Computed values

Formula; Space group; Functional; Remark; Net moment [μB/atom]; experimental value
ZnNiMnO4; Imma; r2SCAN+U; -; 0.14; ZnNiMnO4 (spinel, Fd-3m): saturation moment per atom = 0.124 μB (4.2 K)
Pt2Sn3; P63/mmc; r2SCAN meta-GGA; -; 0.00; -
LaPa3N4; Cmmm; r2SCAN meta-GGA; -; 0.00; -
NaHoGe2Te4; P21/m; r2SCAN+rVV10; 4f moments left out; 0.00; -
SrSiP2; P212121; r2SCANh; -; 0.00; -
CaCdO2; R-3m; r2SCAN meta-GGA; -; 0.00; -
ThTiO4; I41/a; r2SCAN meta-GGA; -; 0.00; -
cinnabar-type HgSe; P3221; HSE06+D3; -; 0.00; -